Simulation summary

(NH₂ + H)/Si(100)-(2×1) with one pair on every dimer and all pairs oriented alike along the row, band of the symmetric N-H stretch of NH2 bonded to Si (3 modes per cell) at the reacting site before the step N-H* + SiMe3(NMe2) → N-SiMe3* + HNMe2, simulation cell of 1.2 nm²
functional: rev-vdW-DF2
remark: not checked against measurements
infrared intensity (per cell, field normal to the surface): 8.6 km/mol